Calculated properties

compound; symmetry; system; theory; remark; result
non-crystalline In–Ga–Zn oxide with [In]:[Ga]:[Zn] = 3:1:2; -; "H atom (neighbours Zn at 1.64 Å (which has 3 O), Zn at 1.79 Å (4 O); nearest O at 2.77 and 2.79 Å) at interstitial H (charge -1; as H on metal; nearest metals Zn at 1.6 Å, Zn at 1.8 Å, Zn at 3.0 Å, Zn at 3.6 Å and Ga at 3.7 Å)"; HSE06 on r2SCAN geometries; "such values missed their lab check, which had only other elements; a learned potential made the glass; usually not the lowest form at this charge; includes a lasting rearrangement of the glass"; "²H QCC (C_Q) 0.063 MHz; quadrupole asymmetry parameter η 0.29"
gaseous AsH2(SiH3); -; name: (silyl)arsine; binary-encounter-Bethe (BEB) theory on G0W0 levels//ωB97X-D3(BJ); not checked against measurements; "total ionisation cross section σ_ion for 10 eV electrons 0.0384 Å²; total ionisation cross section σ_ion for 12 eV electrons 0.550 Å²; total ionisation cross section σ_ion for 15 eV electrons 2.16 Å²; total ionisation cross section σ_ion for 20 eV electrons 4.78 Å²; total ionisation cross section σ_ion for 30 eV electrons 8.04 Å²; total ionisation cross section σ_ion for 50 eV electrons 9.81 Å²"
Si3H8 adsorbed on the Cl-precovered (8.5 nm⁻²), Co/Si-terminated CoSi(100) surface; -; slab cell with a surface area of 1.17 nm²; optB88-vdW//rev-vdW-DF2; "the same calculation in rev-vdW-DF2 missed its lab check on clean surfaces; the surface itself rearranges; it may split as it lands"; E_ad (negative = bound) -0.56 eV
In-Zn-O in the amorphous phase (In:Zn at. ratio 1:5); -; "Zn atom (bonded to 4 O; 2.89 Å from the defect) at two interstitial H from a split H2 (charge 0; as one H on metal and a hydroxyl; the metals nearest to either H are Zn at 1.7 Å, Zn at 1.7 Å, Zn at 2.3 Å, Zn at 2.4 Å and Zn at 2.6 Å)"; LAK on r2SCAN geometries; "such values missed their lab check; a learned potential made the glass"; zinc-67 quadrupolar coupling C_Q 16.8 MHz
GaP; -; magnesium–hydrogen complex (Mg_Ga–H_i), charge -1, spin 1/2, about Cs symmetry, nucleus: Ga with 4 P at 2.35 to 2.36 Å, 3.87 Å from the atom with the most spin; r2SCAN on HSE06 geometries; this charge is never the stable one; N↑ − N↓ in the atom's Voronoi cell 0.025 electrons
TaN; P-6m2, No. 187; platinum diffusing by the vacancy mechanism, N-site species + V_N pair, chemical-potential range cut off by elemental precipitation or spontaneous vacancies, stability against other compounds not imposed; DFT-r2SCAN; "this method missed its lab check; an upper bound; diffusion in real samples may be far faster"; "Q with thermal equilibrium vacancies (Ta-rich limit) 5.87 eV; Q with thermal equilibrium vacancies (N-rich limit) 8.52 eV"
gaseous BiMe; -; name: methylbismuth; binary-encounter-Bethe (BEB) theory on G0W0 levels//ωB97X-D3(BJ); not checked against measurements; E(σ_max) for electron-impact ionization 54 eV
Ni; Fm-3m, No. 225; Br–vacancy complex, FM, Br with 12 Ni neighbors, vacancy formation energy included, Br chemical potential from HBr/H2; PBEsol on rescaled RPBE geometries; not checked against measurements; "solution energy E_sol excluding zero-point energy 2.67 eV; energy of solution E_sol corrected for zero-point vibrations using RPBE frequencies 2.66 eV"
Si dangling bond (backed by two O and one Si) with added CH3 near the interface of SiO2 on Si0.75Ge0.25(110) strained to Si; -; 1.4 Å from interface 1 on the amorphous SiO2 side; HISS; "one site in one model; the site was built around H, so may be tight; a lower structure may be missing; not checked against measurements"; "free-radical CH3 binding energy (positive for binding), total charge 0 unchanged 3.26 eV; binding energy (positive if bound) relative to a free CH3 radical, Fermi level at the VBM of Si0.75Ge0.25 2.78 eV; CH3 binding energy vs. the free radical, positive when bound, E_F at Si0.75Ge0.25 mid-gap 3.26 eV; E_b (positive = bound) vs. free CH3 radical, E_F = E_CBM of Si0.75Ge0.25 3.26 eV"
reaction Cu(CH3CH(CH2)CH3)* → Cu(CH3C(CH2)CH3)* + H* on Al/Cu-terminated η2-CuAl(001) (axes b < c < a); -; -; optB88-vdW//rev-vdW-DF2; this method puts whole depositions too far uphill; ΔE of reaction with adsorbates at infinite separation 0.31 eV
reaction Ni(Cp)* + H* → Ni* + CpH* on Al-terminated NiAl(100); -; -; RPBE//rev-vdW-DF2; this method puts whole depositions too far uphill; ΔE of reaction with adsorbates at infinite separation 0.24 eV
alpha-Al2O3; R-3c, No. 167; yttrium–yttrium complex (YAl–YAl), charge -1, spin 1/2, about C1 symmetry, nucleus: O with 4 Al at 1.91 to 2.06 Å, 3.05 Å from the atom with the most spin; PBEsol on HSE06 geometries; -; "Fermi contact hyperfine coupling a_iso of ¹⁷O -34.8 MHz; ¹⁷O anisotropic hfi parameter (A∥ − a)/2 -0.49 MHz; oxygen-17 quadrupole coupling constant (QCC) 1.28 MHz; N↑ − N↓ in the atom's Voronoi cell 0.020 electrons"
GaN(10-10), with one F on each top Ga and one H on each top N, after adsorbing 4.1 HF per nm²; -; 0.99 nm² cell; r2SCAN+rVV10; a rebuilt layer, which a real surface needn't reach; "mean Bader charge of lifted surface Ga bonded to 3 F from the added atoms, before modification 1.80 e; mean q_Bader(Ga) after modification, lifted surface Ga bonded to 3 added F atoms 2.09 e; initial mean length of the Ga–N back bonds that survive modification, for surface Ga that ends up lifted and bonded to 3 added F 1.939 Å; final mean length of the Ga–N back bonds that survive modification, for surface Ga lifted and bonded to 3 added F 1.848 Å"
4H-SiC; -; substitutional lanthanum on the carbon site (LaC), 4H polytype, hexagonal C site, charge state +3, La relaxed off-center, free-carrier scattering neglected, defect concentration 1×10²⁰ cm⁻³; r2SCAN + T-matrix and Boltzmann transport; this method missed its lab check on dopants that give free carriers; "average mass-only phonon-defect scattering rate at 2 THz 2.0 ns⁻¹; average mass-only phonon-defect scattering rate at 3 THz 18 ns⁻¹; average mass-only phonon-defect scattering rate at 4 THz 170 ns⁻¹; average mass-only phonon-defect scattering rate at 6 THz 230 ns⁻¹; average mass-only phonon-defect scattering rate at 8 THz 72 ns⁻¹; average mass-only phonon-defect scattering rate at 12 THz 77 ns⁻¹"
zinc-blende GaAs; F-43m; Ga on As's site next to S on As's site, in its lowest form at each charge; DFT-HSE06; the spin is unsure; "minimum principal component of the elastic dipole tensor, charge state +1, Fermi level at the valence band maximum (positive for expansion) -0.6 eV; intermediate principal double-force moment of the defect (elastic dipole, positive = expansive), charge +1, Fermi level at the top of the valence band -0.2 eV; highest principal component of the elastic dipole tensor, P_max (charge state +1, Fermi level at the valence band maximum, positive for expansion of the host) 5.2 eV"
the gas-phase oxidative addition Rh(CH2CHCH2)(CO)2 + SiH2Cl2 → Rh(CH2CHCH2)(SiH2Cl)Cl(CO)2; -; -; ωB97X-D3(BJ); the path may end in a higher isomer of the product; "d(Si–Cl) of the broken bond in the product 4.77 Å; MBO(Si···Cl) for the cleaved bond in the product 0.07"